DFT results

Calculations on SrLiP [P63/mmc, hexagonal] with SevenNet-l3i5+D3(BJ) (machine-learned potential) yield a ΔHf of -1.03 eV per atom.
Calculations on Ga2NiRuCa [I-4m2, tetragonal] with MS-PBEl yield a ΔHf of -0.38 eV per atom.
With DFT-LDA, we obtain for ordered Nb2.5Ta0.5Ir [P-4m2, tetragonal] (remark: doubtful: it includes the strain energy of another functional's geometry) a ΔHf of -0.41 eV per atom.
With MACE-MPA-0 (machine-learned potential), we obtain for Al6CuPt [P4/mmm, tetragonal] a ΔHf of -0.26 eV per atom.